Computed values

formula & space group & functional & result \\
\hline
K$_2$MoI$_4$Cl$_2$ & C2/m, No. 12 & r²SCAN+U+rVV10 & Mo spin moment magnitude (with SOC) 1.56 μB; net μ$_{spin}$ (SOC) 2.02 μB per formula unit \\
WFe$_4$Al & F$\bar{4}$3m, No. 216 & r2SCAN meta-GGA & W spin moment magnitude (with SOC) 0.67 μB; Fe spin moment magnitude (with SOC) 2.42 μB; net μ$_{spin}$ (SOC) 8.43 μB per formula unit \\